Simulation summary

compound	space group	method	unscreened plasma energy of the conduction electrons [eV]	minimum unscreened plasma energy over polarizations [eV]	energy of the lowest plasmon mode [eV]	solar absorptance α_s (opaque) [%]	visible light transmittance of a 10 nm film [%]	energy width ΔE of the hyperbolic window [eV]
orthorhombic LaYAuSi₃	No. 69	r²SCAN	2.82	2.51	14.50	49	25	0.00